DFT results

AgCuLaCa [F4̄3m] by r2SCAN meta-GGA → heat of formation -0.2 eV per atom
PdRhSr₂H₆ [I4/mmm] by r2SCAN meta-GGA → zz component of the Sr electric-field-gradient tensor in its principal axis system -0.50 ×10²¹ V/m², Sr quadrupolar asymmetry parameter ηQ 0.00, magnitude of the Sr quadrupole coupling constant 3.70 MHz, highest Sr NQR frequency 0.617 MHz, zz component of the Pd electric-field-gradient tensor in its principal axis system 2.59 ×10²¹ V/m², Pd quadrupolar asymmetry parameter ηQ 0.00
CoSrGe [Pnma] by r2SCAN meta-GGA → VB1–VB2 splitting in the spin channel of the VBM 0.00 eV
AlZn₃Hf₂ [Pmm2] by r2SCAN meta-GGA → V/N 17 Å³/atom
Pt₂MgSr₂ [Immm] by r2SCAN meta-GGA → width of the hyperbolic region 0.00 eV, avg. Im ε_inter for λ from 800 to 2500 nm 22
Mn4O3F5 [Imm2] by r2SCAN+U → net magnetization 0.0 Bohr magnetons per atom
GaInZn₂O₅ [Cm] by r2SCAN meta-GGA → V/N 12 Å³/atom
FrLaTe4 [P4/nbm] by r2SCAN+rVV10 → energy above hull (E_hull) 0.0 meV per atom, density 6.04 g/cc, formation energy E_f calculated with spin–orbit coupling (SOC) -1.188 eV per atom
CdKRb₂Cl₅ [Immm] by r2SCAN+rVV10 → average net Bader charge per Rb atom 0.86 e, average net Bader charge per K atom 0.91 e, average net Bader charge per Cd atom 1.21 e, average net Bader charge per Cl atom -0.77 e
Sb₃AsS₆ [Cmc2₁] by r2SCAN+rVV10 → electron effective mass 0.95 m₀
YSiBr [P-3m1] by r2SCAN+rVV10 → shortest Si–Si bond length 2.33 angstrom, NN Y–Si separation 2.93 angstrom, NN Y–Br separation 2.94 angstrom
Sn₂CrF₆ [P1̄] by r2SCAN+U+rVV10 → elastic stiffness constant C45 1.3 GPa, elastic stiffness constant C46 8.1 GPa, elastic stiffness constant C56 4.6 GPa